Computed values

crystal, system, theory, result
Nb_5 cluster on monolayer MoS2, most stable 3D or vertical isomer, r²SCAN+rVV10, shortest Nb-Nb distance within the cluster 2.27 Å; shortest distance to a surface S atom 2.29 Å; net Bader charge on the cluster 2.57 e; net Hirshfeld spin moment on the cluster 0.6 μB; adhesion energy against the free cluster frozen in this shape (positive if bound) 6.35 eV
4-atom niobium cluster on the (0001) surface of ruthenium, most stable 3D or vertical isomer, r²SCAN+rVV10, shortest Nb-Nb distance within the cluster 2.45 Å; shortest distance to a surface Ru atom 2.50 Å; net Bader charge on the cluster 1.95 e; net Hirshfeld spin moment on the cluster 0.0 μB; adhesion energy against the free cluster frozen in this shape (positive if bound) 14.58 eV
Nb_2 cluster on monolayer WSe2, "lowest-energy 2D structure, lying flat", r²SCAN+rVV10, shortest Nb-Nb distance within the cluster 2.19 Å; shortest distance to a surface Se atom 2.52 Å; net Bader charge on the cluster 0.72 e; net Hirshfeld spin moment on the cluster 0.4 μB; adhesion energy against the free cluster frozen in this shape (positive if bound) 1.91 eV
Nb_6 on monolayer h-BN, "lowest-energy 2D structure, lying flat", r²SCAN+rVV10, shortest Nb-Nb distance within the cluster 2.27 Å; shortest distance to a surface N atom 2.21 Å; net Bader charge on the cluster 1.66 e; net Hirshfeld spin moment on the cluster 1.9 μB; adhesion energy against the free cluster frozen in this shape (positive if bound) 4.80 eV
a 3-atom Nb cluster on W(110), lowest flat-lying form, r²SCAN+rVV10, shortest Nb-Nb distance within the cluster 2.76 Å; shortest distance to a surface W atom 2.54 Å; net Bader charge on the cluster 0.88 e; net Hirshfeld spin moment on the cluster 0.0 μB; adhesion energy against the free cluster frozen in this shape (positive if bound) 14.90 eV